DFT results

scandium diboride (ScB2), (11-20) film, approximately 11 Å thick | DFT (r2SCAN) | work function Φ: 3.8 eV